Calculated properties

We ran HSE06 on r²SCAN geometries on an O atom (bonded to 3 In at 2.02 to 2.10 Å) in amorphous oxide with a metal composition of In:Ga:Zn = 2:2:1 (sample 4, generated by quenching, no defect introduced) (remark: such values missed their lab check; a learned potential made the glass) and found that its oxygen-17 quadrupolar coupling C_Q is 4.53 MHz.

We ran B3LYP-D4/C-PCM on the second transition state in the aqueous oxidation of the Ga-As bond of Ga(OH)2(H2O)-AsH2 (a cluster model of GaAs) by H2O2 with H3O⁺ (3 further explicit waters, etchant at 1 mol/L, its parts already together, multistep oxidation; at this point: 2 H transfers) and found that its interatomic distance r(Ga-As) for the bond to the departing group is 2.456 Å and its magnitude of the unstable-mode frequency is 829 cm⁻¹.

When an N atom (in a molecule with no bond to the surface; bonded to 2 C and Si; accepting an H bond from O; one of 2 alike) of intact adsorbed SiH2(NEt2)2 on hydroxylated α-cristobalite SiO2(101) (single silanols, 4.9 OH/nm²) (adsorbed at an areal density of 0.61/nm²) is calculated with HSE06 ΔSCF on r²SCAN+rVV10 geometries (remark: not checked against measurements), the core-level N 1s binding-energy shift (relative to N bonded to 2 C and Si in gaseous SiH2(NEt2)2) is 0.69 eV.

We ran HSE06 on r²SCAN geometries on an O atom (bonded to 2 In and 1 Ga; 2.74 Å from the defect) at an O vacancy holding one H (charge +1; as H on metal; the missing O was bonded to 2 In and 1 Ga; nearest metals Ga at 1.7 Å, In at 2.0 Å, In at 2.4 Å, Ga at 3.3 Å and Zn at 3.8 Å) in low-density amorphous InGaZnO4 (4.75 g/cm³) (remark: such values missed their lab check; a learned potential made the glass) and found that its oxygen-17 quadrupolar coupling C_Q is 5.84 MHz.

We ran unimolecular rate theory on ωB97M-V//PBE0-D3(BJ) on gaseous HCOOH (p = 10 Pa, p(N2) = 100 Pa) (remark: this method missed its lab check on main-group rates) and found that its log10(k_tot/s⁻¹) for one-step unimolecular decomposition at 100 °C is -26.7, its log10(k_tot/s⁻¹) for one-step unimolecular decomposition at 200 °C is -18.4, its log10(k_tot/s⁻¹) for one-step unimolecular decomposition at 300 °C is -13.1, its log10(k_tot/s⁻¹) for one-step unimolecular decomposition at 400 °C is -9.4 and its thermal decomposition temperature, defined by k = 0.01 s⁻¹ for total one-step unimolecular decomposition is 765 °C.

When a substrate-free ZrO2 film with a thickness of 8 cation layers, cut parallel to the (010) plane of the polar Pca21 crystal (bulk P ∥ c, clean slab) is calculated with r²SCAN+rVV10 (remark: not checked against measurements), the bond length averaged over cation layer 1 as counted from each of the two surfaces is 2.088 Å, the bond length averaged over cation layer 2 as counted from each of the two surfaces is 2.146 Å, the bond length averaged over cation layer 3 as counted from each of the two surfaces is 2.153 Å and the bond length averaged over cation layer 4 as counted from each of the two surfaces is 2.148 Å.

We ran harmonic transition-state theory on rev-vdW-DF2 on the reaction CH3N* → CH3* + N* on Si-terminated ZrSi2(021) (axes c < a < b) (remark: this method missed its lab check on barriers) and found that its decadic logarithm of the forward rate coefficient in s⁻¹ at 200 °C is -7.9, its decadic logarithm of the forward rate coefficient in s⁻¹ at 300 °C is -4.2, its decadic logarithm of the forward rate coefficient in s⁻¹ at 400 °C is -1.5 and its log10(k_rev/s⁻¹) at 300 °C, per site at unit coverages is -10.3.

We ran RPBE-D3//r²SCAN+rVV10 on (2,4-dimethylpentadienyl)(ethylcyclopentadienyl)ruthenium adsorbed on β-Si3N4(0001) with 6.0 F and 6.0 NH per nm² (molecular adsorbate, areal density 0.67 nm⁻²) (remark: not checked against measurements) and found that its adsorption energy (negative if bound) is -0.61 eV.